First-principles data

DFT (r2SCAN) gives Cd4Te3S (Cm) an a-axis lattice constant of 16.71 Å, a b-axis length of 4.522 Å, a c of 7.804 Å, a mass density of 5.502 g cm⁻³, an average nearest-neighbour interatomic distance of 2.698 Å and an angle between the a and c axes of the conventional cell of 117.8 deg. DFT (PBEsol) predicts that Ga3 N2 P1 (P63mc, No. 186) has an a-axis lattice constant of 3.384 Å, a c of 16.93 Å, a mass density of 5.307 g cm⁻³, an average nearest-neighbour interatomic distance of 2.013 Å, a shortest center-to-vertex distance in the P coordination polyhedron of 2.226 Å and a distance from phosphorus to the furthest atom in its first coordination sphere of 2.354 Å. DFT (PBEsol) predicts that Co1 Fe6 Mn1 (Pmm2, No. 25) (at a pressure of 12 GPa) has an a-axis lattice constant of 3.821 Å, a b-axis length of 4.825 Å, a c of 4.183 Å, a mass density of 9.667 g cm⁻³, an average nearest-neighbour interatomic distance of 2.361 Å and a shortest center-to-vertex distance in the Mn coordination polyhedron of 2.368 Å. DFT (PBEsol) predicts that Co2 F1 P1 (R-3m, No. 166) (at a pressure of 2 GPa) has an a-axis lattice constant of 2.660 Å, a c of 19.47 Å, a mass density of 7.005 g cm⁻³, an average nearest-neighbour interatomic distance of 2.207 Å, a shortest center-to-vertex distance in the P coordination polyhedron of 2.179 Å and a distance from phosphorus to the furthest atom in its first coordination sphere of 2.179 Å. DFT (PBE) gives Fe6 Ga6 Tb1 (Immm, No. 71) an a-axis lattice constant of 5.030 Å, a b-axis length of 8.518 Å and a c of 8.661 Å. DFT (LDA) predicts that ordered Sc0.8Al0.1In0.1N (P2/m, No. 10) (ε_biax = +3% in the (001) plane) has an a-axis lattice constant of 5.595 Å, a b-axis length of 3.229 Å, a c of 12.62 Å, a mass density of 4.721 g cm⁻³, an average nearest-neighbour interatomic distance of 2.210 Å and a shortest center-to-vertex distance in the In coordination polyhedron of 2.276 Å. DFT (PBEsol) gives ordered Sc0.5Al0.5N (R3m, No. 160) (ε_biax = +0.75% in the (10-10) plane) an a-axis lattice constant of 3.240 Å, a c of 16.30 Å, a mass density of 3.337 g cm⁻³, an average nearest-neighbour interatomic distance of 1.953 Å, a shortest center-to-vertex distance in the N coordination polyhedron of 1.905 Å and a distance from nitrogen to the furthest atom in its first coordination sphere of 2.135 Å. DFT (PBE) predicts that Nb2AlC MAX phase (ε_biax = -1% in the (11-20) plane) has an a-axis lattice constant of 3.099 Å, a c of 13.79 Å, a mass density of 6.454 g cm⁻³, an average nearest-neighbour interatomic distance of 2.341 Å, a shortest center-to-vertex distance in the Al coordination polyhedron of 2.851 Å and a distance from aluminum to the furthest atom in its first coordination sphere of 3.139 Å. When unstrained Nb2AlC (P63/mmc) is measured, a = 3.103, c = 13.83 Å and the density is 6.34 g/cm³ (polycrystal).